Compound; Space group; Functional; Result
Rb4PoS; R-3m, No. 166; r²SCAN+rVV10; "average volume of rubidium atoms by Bader partitioning 32.4 Å^3; average volume of polonium atoms by Bader partitioning 72.3 Å^3; average volume of sulfur atoms by Bader partitioning 49.4 Å^3"
Al8LaBa3; R3m, No. 160; r2SCAN; "average volume of barium atoms by Bader partitioning 25.9 Å^3; average volume of lanthanum atoms by Bader partitioning 25.0 Å^3; average volume of aluminum atoms by Bader partitioning 24.2 Å^3"
Zr4IrPd3; Pm; r2SCAN; "average volume of zirconium atoms by Bader partitioning 14.3 Å^3; average volume of iridium atoms by Bader partitioning 25.8 Å^3; average volume of palladium atoms by Bader partitioning 22.6 Å^3"
Sn5Y; Pmmn, No. 59; r2SCAN; "average volume of yttrium atoms by Bader partitioning 17.5 Å^3; average volume of tin atoms by Bader partitioning 28.1 Å^3"
SrCaPdAg; F-43m; r2SCAN; "average volume of strontium atoms by Bader partitioning 19.2 Å^3; average volume of calcium atoms by Bader partitioning 15.2 Å^3; average volume of palladium atoms by Bader partitioning 34.7 Å^3; average volume of silver atoms by Bader partitioning 32.4 Å^3"
C30H36Br2N2O4; P-1, No. 2; r²SCAN+rVV10; "average volume of carbon atoms by Bader partitioning 8.3 Å^3; average volume of hydrogen atoms by Bader partitioning 6.9 Å^3; average volume of oxygen atoms by Bader partitioning 16.2 Å^3; average volume of nitrogen atoms by Bader partitioning 11.1 Å^3; average volume of bromine atoms by Bader partitioning 33.9 Å^3"
V4Ni2Rh3; C2/m; r2SCAN; "average volume of vanadium atoms by Bader partitioning 10.0 Å^3; average volume of nickel atoms by Bader partitioning 12.5 Å^3; average volume of rhodium atoms by Bader partitioning 16.8 Å^3"
NiCu; Pmmn; r2SCAN; "average volume of nickel atoms by Bader partitioning 10.9 Å^3; average volume of copper atoms by Bader partitioning 10.9 Å^3"
Co2Tb4C3; P2/m, No. 10; r2SCAN; "average volume of terbium atoms by Bader partitioning 19.7 Å^3; average volume of cobalt atoms by Bader partitioning 17.7 Å^3; average volume of carbon atoms by Bader partitioning 15.5 Å^3"
LiBaCeTe3; Cmcm; r²SCAN+rVV10; "average volume of lithium atoms by Bader partitioning 3.9 Å^3; average volume of barium atoms by Bader partitioning 29.4 Å^3; average volume of cerium atoms by Bader partitioning 22.6 Å^3; average volume of tellurium atoms by Bader partitioning 49.2 Å^3"
TaTiSi2As2; P4mm, No. 99; r2SCAN; "average volume of titanium atoms by Bader partitioning 9.8 Å^3; average volume of tantalum atoms by Bader partitioning 13.8 Å^3; average volume of silicon atoms by Bader partitioning 15.8 Å^3; average volume of arsenic atoms by Bader partitioning 20.0 Å^3"
ordered ScBr1.5Cl0.5; C2/m, No. 12; r²SCAN+rVV10; "average volume of scandium atoms by Bader partitioning 12.2 Å^3; average volume of bromine atoms by Bader partitioning 33.8 Å^3; average volume of chlorine atoms by Bader partitioning 29.3 Å^3"
PtCa3Ba; Pm-3m, No. 221; r2SCAN; "average volume of barium atoms by Bader partitioning 45.7 Å^3; average volume of calcium atoms by Bader partitioning 22.8 Å^3; average volume of platinum atoms by Bader partitioning 76.3 Å^3"
Mo2B3; Cmcm, No. 63; r2SCAN; "average volume of molybdenum atoms by Bader partitioning 12.0 Å^3; average volume of boron atoms by Bader partitioning 7.6 Å^3"
Y8Si11; Imm2, No. 44; r2SCAN; "average volume of yttrium atoms by Bader partitioning 16.3 Å^3; average volume of silicon atoms by Bader partitioning 23.6 Å^3"
PdRb2PoO6; P-3m1, No. 164; r2SCAN; "average volume of rubidium atoms by Bader partitioning 26.7 Å^3; average volume of palladium atoms by Bader partitioning 11.3 Å^3; average volume of polonium atoms by Bader partitioning 13.7 Å^3; average volume of oxygen atoms by Bader partitioning 17.0 Å^3"